{"formula": "VNb3C2", "sg": "P3m1, #156", "case": "+4.5% shear strain between [1-100] and [11-20]", "xc": "MACE-MPA-0 (machine-learned potential)", "minimum optical phonon frequency ω_min at the Γ point (imaginary modes negative) [cm-1]": 58.43}